LaAg2In (Fm-3m), r2SCAN structure by LAK (remark: the lattice has imaginary phonons at 295 K in one or more functionals) => ballistic conductance per area (across the (001) plane) 0.356 ×10¹⁵ S/m², ballistic conductance per area (across the (110) plane) 0.359 ×10¹⁵ S/m², ballistic conductance per area (across the (111) plane) 0.374 ×10¹⁵ S/m²
Ca-doped polar orthorhombic ZrO2 (Pca2₁) with Ca on 3.12% of cation sites and charge-compensating vacancies on 1.56% of O sites, lattice-matched to the polar phase's (111) plane under -3% biaxial strain, own minimum-energy orientation, cation disorder from a single Zr31CaO63 SQS by r2SCAN+rVV10 => volume per cation site 32.98 Å³, mean in-plane stress (positive if tensile) -12.0 GPa
CH3F* -> CH3* + F* on IrSi(011) with Si termination, in the b < a < c setting by harmonic transition-state theory on rev-vdW-DF2 (remark: this method missed its lab check on barriers; a structure isn't fully relaxed) => log10 of the forward rate constant in s⁻¹ (200 °C) 8.5, log10 of the forward rate constant in s⁻¹ (300 °C) 9.2, log10 of the forward rate constant in s⁻¹ (400 °C) 9.7, log10 of the backward rate constant in s⁻¹ (300 °C, per site at unit coverages) -13.3, log10 of the reaction probability per collision from the gas (300 °C) -2.8
w-Zn0.67Mg0.33O with 2.08% Ge and 2.08% compensating vacancies on the cation sublattice, zero external stress, single Zn30Mg16GeO48 SQS cell, lowest-lying free (unconstrained) switching path found, 48-f.u. cell by r2SCAN+rVV10 (remark: not checked against measurements) => switching barrier 31.0 meV per formula unit
Ga-doped polar orthorhombic Hf0.5Zr0.5O2 (Pca2₁) with Ga on 6.25% of cation sites and charge-compensating vacancies on 1.56% of O sites, (001) film with ε_xx = ε_yy = -3% in the film plane, one Hf15Zr15Ga2O63 SQS supercell, homogeneous reversal via space group Pbcm, O atoms traversing the cation planes by HSE06 on r2SCAN+rVV10 geometries => calculated band gap (at the transition state) 4.95 eV
Mg2Ir5BeB2 (P4/mbm), r2SCAN structure by LAK => ballistic conductance per area (across the (001) plane) 0.879 ×10¹⁵ S/m², ballistic conductance per area (across the (100) plane) 0.420 ×10¹⁵ S/m², ballistic conductance per area (across the (110) plane) 0.395 ×10¹⁵ S/m², ballistic conductance per area (across the (101) plane) 0.854 ×10¹⁵ S/m², ballistic conductance per area (across the (111) plane) 0.830 ×10¹⁵ S/m²
ring-closed CH2CHCHCHCHCH adsorbed on the aluminum-terminated (110) face of Al3Ti by rev-vdW-DF2 => net Bader charge on the adsorbate -0.73 e, work function change on adsorption (one adsorbate per 1.4 nm²) -0.27 eV, highest harmonic wavenumber of the adsorbate 3103 cm-1
4H-SiC, nearest-neighbor H_i–P_C pair, 4H polytype, charge +1, spin 1/2, on the hexagonal site of C, about Cs symmetry, nucleus: Si with 4 C at 1.87 to 1.89 Å, 4.08 Å from the atom with the most spin, mean of 2 alike by HSE06 hybrid DFT (remark: this charge is never the stable one) => net spin on the atom (in its Voronoi cell) 0.009 electrons, net s spin on the atom (in its PAW sphere) 0.002 electrons, net p spin on the atom (in its PAW sphere) 0.005 electrons